DFT results

With PBE0-D4//rev-vdW-DF2, we obtain for the solid phase of SiH3I (molecular crystal, space group P21/c, 4 formula units per primitive cell) (remark: the same calculation in rev-vdW-DF2 missed its lab check on differences between like compounds; melting and decomposition are ignored) a log10 of the vapor pressure in Pa (-100 °C) of -0.9, a log10 of the vapor pressure in Pa (-50 °C) of 2.2, a log10 of the vapor pressure in Pa (0 °C) of 4.2, a log10 of the vapor pressure in Pa (25 °C) of 4.9 and a sublimation temperature at a vapor pressure of 1 Torr of 221 K.

Calculations on the solid phase of Mn(SiCl3)(CO)5 (molecular crystal, space group P21/c, 8 formula units per primitive cell) with rev-vdW-DF2 (remark: this method missed its lab check on differences between like compounds; melting and decomposition are ignored; this method overstates metal-organics' vapor pressures, on average over tenfold; a very soft mode may overstate the entropy and pressure; this functional's sublimation energies depend on the pseudopotentials) yield a log10 of the vapor pressure in Pa (-25 °C) of -1.3, a log10 of the vapor pressure in Pa (25 °C) of 1.6, a log10 of the vapor pressure in Pa (75 °C) of 3.7 and a sublimation temperature at a vapor pressure of 1 Torr of 308 K.

With rev-vdW-DF2, we obtain for the solid phase of W2Br8S2 (molecular crystal, space group P21/c, 2 formula units per primitive cell) (remark: this method missed its lab check on differences between like compounds; melting and decomposition are ignored; the crystal's vibrations may need more k-points; this functional's sublimation energies depend on the pseudopotentials) a log10 of the vapor pressure in Pa (25 °C) of -2.6, a log10 of the vapor pressure in Pa (75 °C) of -0.1, a log10 of the vapor pressure in Pa (125 °C) of 1.8, a log10 of the vapor pressure in Pa (175 °C) of 3.2 and a sublimation temperature at a vapor pressure of 1 Torr of 409 K.

With rev-vdW-DF2, we obtain for the solid phase of SnCl2 (chain structure, space group Pnma, 4 formula units per primitive cell) (remark: this method missed its lab check on differences between like compounds; melting and decomposition are ignored; the crystal's vibrations may need more k-points; this functional's sublimation energies depend on the pseudopotentials) a log10 of the vapor pressure in Pa (25 °C) of -9.1, a log10 of the vapor pressure in Pa (250 °C) of 0.8, a log10 of the vapor pressure in Pa (300 °C) of 1.9, a log10 of the vapor pressure in Pa (350 °C) of 2.9 and a sublimation temperature at a vapor pressure of 1 Torr of 583 K.